Calculated properties

An O atom (bonded to 2 Ga and 1 Zn; 3.29 Å from the defect) at an O vacancy with one H 2.4 Å away (charge -1; as H on metal; the missing O was bonded to 1 Ga and 2 Zn; the metals nearest to the vacant site are Ga at 1.4 Å, Zn at 1.6 Å, Zn at 1.7 Å, Ga at 3.3 Å and Ga at 3.4 Å) in gallium zinc oxide (amorphous, 1 Ga per 1 Zn) was studied in HSE06 on r2SCAN geometries (remark: such values missed their lab check; a learned potential made the glass; metals trap two of the electrons), where its ¹⁷O quadrupolar coupling constant C_Q equals 4.01 MHz. Within HSE06 hybrid DFT, H_i in a-Sn-Zn-O (Sn:Zn = 1:2) (Fermi level at the conduction band minimum, against ½H2) (remark: a learned potential made the glass; not checked against measurements) is found to have a σ(E_f) at the most stable site across samples, q = +1 of 0.11 eV and an inter-sample SD of ΔE_f at the energetically preferred site in the -1 charge state (only the hydride included in the -1 state) of 0.21 eV. Cr_B in cubic BN [F-43m] (net spin 3 μB at charge 0 and 4 μB at charge -1) was studied in DD-r2SCAN (remark: such values missed their lab check), where its vertical transition energy for radiative electron capture, initial charge state 0 equals 1.37 eV, its vertical photoionization energy for electron emission from charge state -1 equals 2.57 eV, its vertical emission energy for radiative capture of a hole by the defect in charge state -1 equals 4.11 eV and its vertical photoionization energy for hole emission from charge state 0 equals 5.31 eV. the second transition state in the aqueous cleavage of the Si-O bond of Si(OH)2-O in the ring Si(OH)2O(SiH2O)2 (a cluster model of strained SiO2) by H3PO4 with H3O⁺ (3 further explicit waters, etchant at 1 mol/L, its parts already together, associative path; at this point: 2 H transfers) was studied in B3LYP-D4/C-PCM, where its silicon–oxygen separation along the bond to the leaving group equals 1.680 angstrom and its imaginary-mode frequency ν_i (magnitude) equals 433 cm-1. The band of the antisymmetric deformation of CH3 bonded to Mo and Si (the higher in wavenumber of 2 such; 2 modes per cell) at the reacting site after the step SiHMe3 → SiMe3* + H* on bare Mo(110) (1.1 nm² cell) was studied in rev-vdW-DF2 (remark: such values missed their lab check in r2SCAN+rVV10; the product may have lower forms), where its intensity-weighted mean harmonic frequency equals 1412 cm-1. Within r2SCAN meta-GGA, a Zn atom (bonded to 3 O and 1 H; to 4 O without the defect; 1.80 Å from the defect) at an O vacancy holding two H (charge +2; as one H on metal and a hydroxyl; the missing O was bonded to 1 In, 1 Ga and 2 Zn; nearest metals Ga at 1.9 Å, Zn at 2.0 Å, In at 2.6 Å, Ga at 3.3 Å and Zn at 3.5 Å) in amorphous oxide with a metal composition of In:Ga:Zn = 1:1:4 (remark: not checked against measurements; a learned potential made the glass; the structure isn't a minimum in HSE06; without the cell's charged background, about 0.2 eV higher per unit of positive charge; with the core hole its sign may differ) is found to have an initial-state Zn 1s core-level binding energy shift relative to the Zn average in the defect-free film of 0.74 eV and a defect-induced initial-state shift in the Zn 1s binding energy of the same atom of 0.70 eV. a near-interface V_P at the HfO₂/InP(001) interface, In-terminated (4.9 Å into the InP from interface 2, the lower cation-terminated (001) face of InP against HfO2, at a site bonded to 4 In) was studied in HSE06 hybrid DFT (remark: one site in one model), where its net spin polarization N↑ − N↓ in charge state 0 equals 1 μB, its d_min(In–In) across the vacancy, q = 0 equals 3.17 angstrom and its peak single-atom spin from Hirshfeld population analysis, on In, in the 0 charge state equals 0.22 μB. Within PBEsol ΔSCF on HSE06 geometries, a C atom (bonded to 4 Si at 1.78 to 1.87 Å; 2.7 Å from the defect's centre; 1.6 Å into the 4H-SiC from the interface at the Si face (0001) of 4H-SiC) at interstitial H (charge +1; 1.1 Å into the amorphous SiO2 from the interface at the Si face (0001) of 4H-SiC) in a stack of N-incorporated SiO₂ on the polar surfaces of 4H-SiC (remark: atoms' shifts narrowly missed their lab check; one small model of the interface) is found to have a ΔE_B(C 1s) relative to the same atom in the defect-free system of 1.48 eV, a C 1s ΔBE, initial-state part (with defect minus without, same atom) of 1.59 eV and a core-hole screening contribution to the C 1s shift with respect to the same atom in the absence of the defect of -0.11 eV. the transition state in the aqueous oxidation of the Si-H bond of SiH2(SiH3)-H (a cluster model of silicon) by peracetic acid (3 further explicit waters, etchant at 1 mol/L, one-step oxidation; at this point: Si-O forms, H-O forms, Si-H breaks, O-O breaks and H transfer) was studied in ωB97M-V/SMD//B3LYP-D4, where its bond order (Wiberg) of the Si–H linkage to the departing fragment equals 0.65, its q_IAO(central Si) equals 0.61 e, its IAO charge q(H) of the leaving atom equals -0.11 e and its bond order (Wiberg) of the nascent Si–O bond equals 0.44. Within HSE06 hybrid DFT, interstitial H near the interface of HfO₂/SiO₂ on Si(110) (1.2 Å into the Si from interface 1, the upper (110) face of Si against SiO2, bonded to 1 O at charge +1, bonded to 1 Si at charge -1) (remark: one site in one model; this method missed its lab check) is found to have an isotropic HFCC (29Si) of the atom with the largest spin population, charge state 0 of -250.5 MHz. The etch step (*Ge)(*Si)(*SiH)GeH + HCl(g) → (*Ge)(*Si)GeHCl + *SiH2 (HCl breaking the Ge-Si dimer bond) on hydrogen-passivated Si₀.₅Ge₀.₅(100)-2×1 surface with a single H bonded to every dimer atom (at the Ge that starts bonded to H at 1.54, Si at 2.40, Si at 2.46 and Ge at 2.44 Å, whose 2.46 Å bond breaks, 1.22 nm² cell) was studied in r2SCAN+rVV10 (remark: one random arrangement of the alloy), where its new Ge-Cl bond length in the product equals 2.18 angstrom and its new Si-H bond length in the product equals 1.48 angstrom. Within G0W0@r2SCAN + r2SCAN relaxation energies, Ce_In in monoclinic InAl₇N₈ [Cm] (an ordered alloy) (remark: less sure for a partly filled d or f shell; the host's gap may be too narrow; a doubtful quasiparticle; not converged with the cell's size; not checked against measurements) is found to have a transition level ε(+/0) measured from the VBM of 2.95 eV. gaseous Zr(OMe)4(SMe2) (name: (dimethyl sulfide)tetramethoxozirconium) was studied in ωB97X-D3(BJ), where its length of the shortest bond between central Zr and ligand O equals 1.935 angstrom, its maximum centre-to-ligand Zr–O distance equals 1.985 angstrom, its Zr–S interatomic distance equals 2.839 angstrom, its smallest angle subtended at zirconium by two bonded oxygen atoms equals 98 deg, its largest O–Zr–O bond angle equals 118 deg and its smallest O–Zr–S bond angle equals 78 deg. a single Fe adatom at a square-microfacet (A-type) step on the Ni(111) surface was studied in RPBE (remark: the same calculation in r2SCAN+rVV10 missed its lab check on barriers), where its terrace migration energy for hopping, upper terrace equals 0.085 eV, its edge-diffusion activation barrier at the lower step edge (hop mechanism) equals 0.378 eV, its activation energy for hopping down over the step edge, starting at the upper edge equals 0.621 eV, its saddle-point energy for hopping down the step relative to the terrace-diffusion saddle point equals 0.626 eV, its E_ex for descent of the step (from the upper edge) equals 0.319 eV and its Schwoebel barrier for exchange at the step edge (descent saddle less terrace saddle) equals 0.323 eV. atomic H adsorbed on Si-terminated tetragonal MoSi2(112) precovered with 3.6 (Cp) per nm² (1.65 nm² cell) was studied in optB88-vdW//rev-vdW-DF2 (remark: the same calculation in rev-vdW-DF2 missed its lab check on clean surfaces; the search may have missed a lower arrangement of the layer), where its reaction energy of formation from gaseous H₂ equals -0.19 eV. layered hexagonal (held flat) AlN with In on 12.5% of the cation sites and Y on 12.5% of the cation sites (stress-free, one quasi-random Al36In6Y6N48 cell) was studied in r2SCAN+rVV10 (remark: the same calculation in HSE06 missed its lab check), where its calculated band-gap energy (counting any defect levels) equals 2.4 eV. Within r2SCAN meta-GGA, an O atom (bonded to 2 In and 1 Ga; 3.45 Å from the defect) at an O vacancy holding one H (charge +1; as H on metal; the missing O was bonded to 2 In and 2 Ga; nearest metals Ga at 1.9 Å, Ga at 2.4 Å, In at 2.4 Å, In at 2.8 Å and In at 3.4 Å) in amorphous In-Ga-Zn oxide (In:Ga:Zn = 2:3:1) (remark: not checked against measurements; a learned potential made the glass; without the cell's charged background, about 0.2 eV higher per unit of positive charge; with the core hole its sign may differ) is found to have an initial-state O 1s core-level binding energy shift relative to the O average in the defect-free film of -0.42 eV and a defect-induced initial-state shift in the O 1s binding energy of the same atom of -0.05 eV. The Ba_Hf–Hᵢ center in monoclinic HfO₂ [P2₁/c] (net spin 0 μB at charge +1 and 1 μB at charge 0) was studied in HSE06 hybrid DFT (remark: one charge is never the lowest (negative U); from an extrapolated curve; such values missed their lab check), where its E_rel (q = +1, from the q = 0 geometry) equals 2.51 eV and its Huang–Rhys factor S for relaxation in charge state +1 from the geometry of charge state 0 equals 53. SiHCl₂* on Co/Si-terminated CoSi(100) with Si* preadsorbed at 13.7 nm⁻² (1.17 nm² cell) was studied in optB88-vdW//rev-vdW-DF2 (remark: the same calculation in rev-vdW-DF2 missed its lab check on clean surfaces), where its ΔE_form with HCl, SiH₄ and H₂ gases as the energy reference equals -2.63 eV and its coverage-induced change in adsorption energy from the clean surface (positive if weaker) equals 0.36 eV. Within RPBE//rev-vdW-DF2, the reaction 9/13 ZrAl3(s) + Al(CH3)3(g) → 10/13 Al4C3(s) + 9/13 ZrC(s) + 9/2 H2(g) (remark: this method missed its lab check, putting depositions too far uphill) is found to have a reaction energy from total electronic energies of 1.48 eV, a Gibbs free energy change at 200 °C for gaseous reactants and products each at 1 bar of -0.71 eV, a Gibbs free energy change at 300 °C for gaseous reactants and products each at 1 bar of -0.99 eV and a Gibbs free energy change at 400 °C for gaseous reactants and products each at 1 bar of -1.29 eV. Within r2SCAN meta-GGA, the Be_Ga–Ca_Ga center in GaN (net spin 1 μB at charge -1 and 0 μB at charge -2) (remark: the pair isn't bound at some charges) is found to have a configuration coordinate displacement ΔQ for the -1/-2 transition of 1.59 amu^½ Å and a largest shift in atomic position between the relaxed -1 and -2 charge states of 0.13 angstrom. Within r2SCAN+rVV10//rev-vdW-DF2, the reaction Ni(EtCp)* → Ni* + (EtCp)* on Al-terminated NiAl(100) (remark: the same calculation in rev-vdW-DF2 missed its lab check) is found to have a barrier height from the adsorbed reactant to the transition state of 1.74 eV. the gas-phase dissociative ionization e⁻ + Zr(NHMe)(NMe2)3 → Zr(NHMe)(NMe2)2 + NMe2⁺ (rearranged) + 2 e⁻ was studied in B2GP-PLYP-D3(BJ)//ωB97X-D3(BJ) (remark: not checked against measurements), where its thermochemical threshold at 0 K equals 9.57 eV. Within PBEsol + non-self-consistent spin-orbit coupling on rescaled r2SCAN geometries, a freestanding 1.2 nm (10-10) film of hexagonal NbSi₂ [P6₂22] (17 atomic layers, both faces Si-terminated and cut 0.66 Å above the next Si layer, 300 K, current along [1-210]) (remark: not checked against measurements) is found to have a width-normalized ballistic conductance of 3.28 G₀/nm, a Sharvin conductance per unit cross section G_Sh/A of 0.212 ×10¹⁵ S/m², a bulk-normalized ballistic conductance per area of 0.589 and a σ/σ_bulk in the constant relaxation time approximation with τ = τ_bulk of 0.272.